When oxygen on Ru_ML/Pt(111) exposed to 300 L O2 at 600 K is calculated with r2SCAN (VASP), the chemisorption energy of the last oxygen atoms added is -2.17 eV and the mean ΔE_ads per adsorbed O atom is -2.73 eV.